| Crystal | Space group | Case | Functional | Remark | Result | measured |
|---|---|---|---|---|---|---|
| ordered Mg0.5Zn0.5F2 | Cmmm | Vac(F)[0] center (next to 2 Mg and 1 Zn), 24-atom supercell at -2% (001) epitaxial strain ({001} in tetragonal indexing), pure-element chemical potentials | TPSS | doubtful: it includes the strain energy of another functional's geometry | defect formation enthalpy ΔHf 5.87 eV | - |
| Ni2AuSn | Fm-3m | - | PET-OMat-S (machine-learned potential) | - | bulk modulus B0 146 GPa | - |
| cadmium metaarsenate (CdAs2O6) | P-31m | (11-20) surface plane, thickness t = 9.8 Å | GGA-PBEsol | - | average nearest-neighbor distance ⟨dNN⟩ 1.847 Å; film thickness measured between the outermost atomic centers 9.319 Å; minimum nearest-neighbour distance 1.688 Å | - |
| niobium(II) oxide (NbO) | Pm-3m | (110) surface plane, thickness t = 16.8 Å | GGA-PBEsol | - | specific surface energy 2.40 J/m² | - |
| stishovite (silicon(IV) oxide) | P4_2/mnm | (100) surface plane, thickness t = 6.3 Å | HSE06@PBE | - | electron affinity 3.62 eV | SiO2 (phase not stated): electron affinity = 0.9 eV |
| Ta2NbN3 (10-10) | P-62c | thickness t = 13.6 Å | DFT-LDA | doubtful: it includes the strain energy of another functional's geometry | specific surface energy 3.68 J/m² | - |
| TlGaSSe | - | 2D sheet | rVV10 | doubtful | electron affinity 5.06 eV | - |
| YInAl2N4 | R3m | - | HSE | - | computed minimum vertical band gap 3.050 eV | - |